compound  symmetry  functional  electronic mean free path ℓ at T = 300 K [nm]
rhombohedral MgZr4C3  R-3m, #166  phonons alone in PBEsol, at 300 K  13.0
cubic CoRhAl2  Fm-3m, #225  phonons alone in PBEsol, at 300 K  54.8
tetragonal Ta2WOs  P4/mmm, #123  phonons alone in PBEsol, at 300 K  19.3
cubic La3CuCl3  Pm-3m, #221  phonons alone in PBEsol, at 300 K  2.1
RuB  P-6m2  phonons alone in PBEsol, at 300 K  17.6
hexagonal CeSi2  P6/mmm, #191  phonons alone in PBEsol, at 300 K  9.2
LiTc3Pd2  P-6m2  phonons alone in PBEsol, at 300 K  3.8
tetragonal SrIrSi3  I4mm, #107  phonons alone in PBEsol, at 300 K  7.5
cubic MgZr3N4  Pm-3m, #221  phonons alone in PBEsol, at 300 K  9.8
tetragonal Yb2CdPb  P4/mmm, #123  phonons alone in PBEsol, at 300 K  10.8
hexagonal Zr2Sn  P6_3/mmc, #194  phonons alone in r2SCAN, at 300 K  12.4
tetragonal LiPd2In  I4/mmm, #139  phonons alone in PBEsol, at 300 K  28.6
trigonal Nb2C  P-3m1, #164  phonons alone in PBEsol, at 300 K  7.3
ScZrHg  I4mm  phonons alone in PBEsol, at 300 K  6.4
ZrSiSe  P4/nmm  phonons alone in PBEsol, at 300 K  26.8
trigonal PdPtSn2  P-3m1, #164  phonons alone in PBEsol, at 300 K  12.4
orthorhombic CuS  Amm2, #38  phonons alone in PBEsol, at 300 K  9.3
hexagonal La2ZnGaI  P-6m2, #187  phonons alone in PBEsol, at 300 K  2.7
tetragonal CaRhIn5  P4/mmm, #123  phonons alone in PBEsol, at 300 K  12.0
Li2CuGe2  I41/amd  phonons alone in PBEsol, at 300 K  12.9
Pd3Pb2S2  R-3m  phonons alone in PBEsol, at 300 K  9.3
tetragonal BaAuSn3  I4mm, #107  phonons alone in PBEsol, at 300 K  12.2
V2ZnC MAX phase  -  phonons alone in PBEsol, at 300 K  5.6
YbPd2Ge2  I4/mmm  phonons alone in PBEsol, at 300 K  4.2